Calculated properties

compound, case, functional, remark, result
"HfO2(-111) (monoclinic, hydroxylated, 2.3 terminal OH + 2.3 bridging OH + 2.3 H2O per nm²)", "C atom (bonded to 3 H and C; one of 4 alike) of intact adsorbed Hf(NEtMe)4, areal coverage of 0.76 per square nanometer", r2SCAN ΔSCF on r2SCAN+rVV10 geometries, "not checked against measurements; at best metastable, as a reacted form is lower; a bond of the surface opens", core-level C 1s binding-energy shift (relative to C bonded to 3 H and C in gaseous Hf(NEtMe)4) -0.49 eV; initial-state part of the C 1s shift (relative to C bonded to 3 H and C in gaseous Hf(NEtMe)4) 0.24 eV; final-state (screening) part of the C 1s shift (relative to C bonded to 3 H and C in gaseous Hf(NEtMe)4) -0.73 eV
model 3 of a 4H-SiC slab with SiO2-covered polar surfaces, C atom (bonded to 1 P at 1.92 Å and 3 Si at 1.92 to 1.95 Å; bonded to the added P; 1.2 Å into the 4H-SiC from the interface at the Si face (0001) of 4H-SiC) at a Si dangling bond (backed by three C) with P in place of the Si (charge 0; 0.5 Å into the 4H-SiC from the interface at the Si face (0001) of 4H-SiC) in a stack, r2SCAN ΔSCF on HSE06 geometries, atoms' shifts narrowly missed their lab check; one small model of the interface, core-level C 1s binding-energy shift (relative to the same atom without the defect) 0.31 eV